First-principles data

HSE06 run on SrMg3ZnO5 (Cm) (remark: doubtful: it includes the strain energy of another functional's geometry) finished: enthalpy of mixing ΔH_mix from the C2/m end members SrMg4O5 and SrZn4O5 = -10.92 meV/atom
LDA run on SrMg2Zn2O5 (C2/m) (remark: doubtful: it includes the strain energy of another functional's geometry) finished: enthalpy of mixing ΔH_mix from the C2/m end members SrMg4O5 and SrZn4O5 = -26.78 meV/atom